Simulation summary

an Al3AgLa3Ge2(10-10) slab (space group No. 189) (18.9 Å film) was studied in HSE06, where its E_vac − E_F equals 2.39 eV.
Within HSE06, the (11-20) surface of In3GaPSb3 (space group R3m) (6.6 Å film) is found to have an IP of 5.09 eV.